formula & space group & case & theory & remark & surface energy γ [J m⁻²] \\
\hline
(1 1 0) rock salt SrO surface & - & t$_{film}$ = 9.1 Å & DFT-r2SCAN & doubtful: it includes the strain energy of another functional's geometry & 1.37 \\
(11$\bar{2}$0) ordered HgS$_{0.2}$Se$_{0.8}$ surface & R3m, no. 160 & t$_{film}$ = 4.3 Å & DFT-PBEsol & - & 0.16 \\